## GaN (P63mc, No. 186), oxygen on the nitrogen site at the undissociated basal-plane screw dislocation, Burgers vector 1/3⟨11-20⟩, line along ⟨11-20⟩, core structure: shuffle set, in the middle of a six-membered ring, one defect per 12.7 Å of line
r²SCAN results
nearest-neighbor distance of O in bulk, q = +1: 2.03 angstrom
Löwdin partial charge of O in the bulk for the +1 charge state: -0.66 e